Calculated properties

Crystal & Symmetry & System & Method & Computed Eg with SOC (negative values indicate band overlap) [eV] \\
\hline
Rb2NiP2 & Cmcm & temperature: 300, doping: 20 & r2SCAN's bands with HSE06's correction to the gap (with spin-orbit coupling) & 1.90 \\
K2AuAlAs2 & P4_2/m & temperature: 300, doping: 20 & r2SCAN's bands with HSE06's correction to the gap (with spin-orbit coupling) & 2.00 \\
Cs2CuSb & Cmcm & temperature: 300, doping: 20 & r2SCAN's bands with HSE06's correction to the gap (with spin-orbit coupling) & 1.83 \\